HgTe (space group P3221), Li substituting for Hg, 1 in 12 / DFT-PBE / substitution energy: -0.75 eV
Mo4S3Se5 (space group P3m1), P substituting for S (site 1 of 3), 1 in 9 / MACE-MPA-0+D3(BJ) (machine-learned potential) / substitution energy: 1.47 eV
MgCdSSe (space group P3m1), Cu substituting for Mg, 1 in 9 / SevenNet-0 (machine-learned potential) / substitution energy: 2.65 eV
fcc ruthenium metal, point defect Ni$_\text{Ru}$, 1 in every 27 substituted / DFT-r2SCAN / substitution energy: 0.20 eV
Zr6CN3 (space group R3), S substituting for N (site 3 of 3), 1 in 9 / DFT-r2SCAN / substitution energy: 0.78 eV
hexagonal Na$_4$CaCS (space group P$\bar{6}$m2), point defect P$_\text{S}$, 1 in every 4 substituted / DFT (LDA) (remark: doubtful: it includes the strain energy of another functional's geometry) / substitution energy: 2.72 eV
trigonal HfTa$_2$C$_3$ (space group P$\bar{3}$m1), point defect W$_\text{Ta}$, 1 in every 8 substituted / revTPSS (remark: doubtful: it includes the strain energy of another functional's geometry) / substitution energy: 1.71 eV
orthorhombic Ga$_2$AlP$_2$Sb (space group Imm2), point defect Ge$_\text{Ga}$ (next to 2 P and 2 Sb), 1-in-10 doping, with -2.25% equibiaxial strain parallel to (001), a {001} plane of the underlying tetragonal lattice / SevenNet-l3i5+D3(BJ) (machine-learned potential) / substitution energy: 0.86 eV